With GGA-PBEsol, we obtain for bcc indium a near-Fermi-level density of states (DOS, window half-width ≈ 0.2 eV) of 0.445 states/eV per atom, a Fermi-surface average of v$_{F}$ of 15.43 10⁵ m/s, a single-crystal elastic constant C11 of 44.84 GPa, a single-crystal elastic constant C12 of 47.13 GPa and a single-crystal elastic constant C44 of 11.48 GPa.

Calculations on Co$_{2}$NiRu [P4/mmm] (at 6 GPa) with revPBE yield a near-Fermi-level density of states (DOS, window half-width ≈ 0.2 eV) of 1.597 states/eV per atom, a spin polarization P close to the Fermi level of -7.14 % and a largest local spin magnetic moment μ$_{spin}$ of 1.619 μ_B.

Calculations on Ti$_{2}$WZrN$_{4}$ [P$\bar{3}$m1] with revTPSS yield a near-Fermi-level density of states (DOS, window half-width ≈ 0.2 eV) of 0.538 states/eV per atom.

With GGA-PBEsol, we obtain for SnCd2Se3 [I4/mmm] a near-Fermi-level density of states (DOS, window half-width ≈ 0.2 eV) of 0.212 states/eV per atom.

Calculations on half-Heusler MnIrSb [F$\bar{4}$3m] (-1.2% uniaxial strain along [001]) with TPSS yield a near-Fermi-level density of states (DOS, window half-width ≈ 0.2 eV) of 0.481 states/eV per atom, a Fermi-surface average of v$_{F}$ of 4.236 10⁵ m/s, a spin polarization P close to the Fermi level of 47.25 % and a largest local spin magnetic moment μ$_{spin}$ of 3.258 μ_B.

Calculations on NaCl-type lanthanum monosulfide with r²SCAN yield a near-Fermi-level density of states (DOS, window half-width ≈ 0.2 eV) of 0.551 states/eV per atom, a Fermi-surface average of v$_{F}$ of 7.278 10⁵ m/s, a Hill shear modulus of 42.49 GPa, a Young's modulus E in the Hill approximation of 109.2 GPa, a single-crystal elastic constant C11 of 201.3 GPa and a single-crystal elastic constant C12 of 26.16 GPa.

With DFT-LDA, we obtain for V2W3C2N3 [Pm] a near-Fermi-level density of states (DOS, window half-width ≈ 0.2 eV) of 0.193 states/eV per atom.

Calculations on In$_{5}$NAs$_{4}$ [R3m] (+6.75% shear strain between [0001] and [1-100]) with GGA-PBE yield a near-Fermi-level density of states (DOS, window half-width ≈ 0.2 eV) of 0.098 states/eV per atom, a strain energy of 7.757 meV atom⁻¹ and a tangential stress of 1.343 GPa.

Calculations on fcc copper with GGA-PBEsol yield a near-Fermi-level density of states (DOS, window half-width ≈ 0.2 eV) of 0.296 states/eV per atom, a Fermi-surface average of v$_{F}$ of 10.99 10⁵ m/s, a Hill shear modulus of 58.81 GPa, a Young's modulus E in the Hill approximation of 157.7 GPa, a single-crystal elastic constant C11 of 205.5 GPa and a single-crystal elastic constant C44 of 92.09 GPa. When it is measured, the shear modulus is 46.4 GPa (annealed), the Young's modulus is 129.8 GPa (298 K, OFHC grade), the C11 is 168.4 GPa (cubic, single crystal, 298 K) and the C44 is 75.6 GPa (cubic, single crystal).

With GGA-PBE, we obtain for NiGd [Cmcm] (-2.4% uniaxial strain along [001]) a near-Fermi-level density of states (DOS, window half-width ≈ 0.2 eV) of 0.796 states/eV per atom, a Fermi-surface average of v$_{F}$ of 3.658 10⁵ m/s, a spin polarization P close to the Fermi level of 1.29 %, a largest local spin magnetic moment μ$_{spin}$ of 6.853 μ_B, a strain energy of 1.502 meV atom⁻¹ and an applied uniaxial stress (σ > 0 for tension) of -0.902 GPa.

With GGA-PBE, we obtain for NbZrSr$_{2}$O$_{6}$ [P4/mmm] a near-Fermi-level density of states (DOS, window half-width ≈ 0.2 eV) of 0.258 states/eV per atom.

Calculations on TiMoHf2 [Fm-3m] with r²SCAN yield a near-Fermi-level density of states (DOS, window half-width ≈ 0.2 eV) of 1.813 states/eV per atom, a Fermi-surface average of v$_{F}$ of 3.263 10⁵ m/s and a largest local spin magnetic moment μ$_{spin}$ of 0.000 μ_B.

Calculations on a sheet of In2GaSe4 (-1.5% biaxial strain in its plane) with GGA-PBEsol yield a near-Fermi-level density of states (DOS, window half-width ≈ 0.2 eV) of 0.440 states/eV per atom, a strain energy of 2.482 meV atom⁻¹ and a mean in-plane 2D stress (positive = tensile) of -1.192 N/m.

With GGA-PBEsol, we obtain for NbTaCN [P3m1] (-2.4% biaxial strain in the (11-20) plane) a near-Fermi-level density of states (DOS, window half-width ≈ 0.2 eV) of 0.564 states/eV per atom, a strain energy of 8.355 meV atom⁻¹ and an average in-plane normal stress (+ tensile, − compressive) of -3.822 GPa.

With revPBE, we obtain for tetragonal titanium dihydride (-1% biaxial strain in the (110) plane) a near-Fermi-level density of states (DOS, window half-width ≈ 0.2 eV) of 0.466 states/eV per atom, a Fermi-surface average of v$_{F}$ of 2.079 10⁵ m/s, a strain energy of -0.313 meV atom⁻¹ and an average in-plane normal stress (+ tensile, − compressive) of -0.567 GPa.

Calculations on NbVN$_{2}$ [Pmm2] with r²SCAN yield a near-Fermi-level density of states (DOS, window half-width ≈ 0.2 eV) of 0.107 states/eV per atom.